Simulation summary

Compound	Symmetry	System	Method	N(E) within ~0.2 eV of E_F [states/eV per atom]	Mean Fermi velocity ⟨v_F⟩ [10⁵ m/s]	Spin polarization P close to the Fermi level [%]	Largest atomic spin magnetic moment [Bohr magnetons]
CeAg₂Cd	#225	at the lattice parameters of CeAg₂In	PBEsol	2.405	1.531	54.67	0.621